DFT results

Within r2SCAN, interstitial oxygen at the commensurate Ti(0001)/RuAl(110) interface (interfacial solute density of one atom per 1.26 nm², 10:18 surface cells in coincidence at 5.3°, titanium layer strained by -2.2% and -4.2%) (remark: not checked against measurements; an idealized interface, with no sites tried inside the Ti; a lower, rearranged form isn't counted; the conductor would break within itself first) is found to have a free-surface segregation energy from an interstitial site in bulk RuAl (negative if bound) (solute on the Ti fracture surface) of -4.98 eV. interstitial H at the RuAl(110)/N-terminated TiN(111) interface (interfacial solute density of one atom per 1.64 nm², 13:21 surface cells in coincidence at 11.3°, TiN side strained by 1.7% and -1.2%) was studied in r2SCAN (remark: not checked against measurements; an idealized interface, with no sites tried inside the TiN; the host has moments that may be an artifact), where its free-surface segregation energy from an interstitial site in bulk RuAl (negative if bound) (solute on the TiN fracture surface) equals -1.69 eV.